DFT results

1. NaAc$_3$CdO$_6$ (space group R-3c, rhombohedral): r2SCAN density 8.94 g/cm^3, ΔE vs. competing phases 28 meV atom⁻¹, E$_{coh}$ 5.56 eV per atom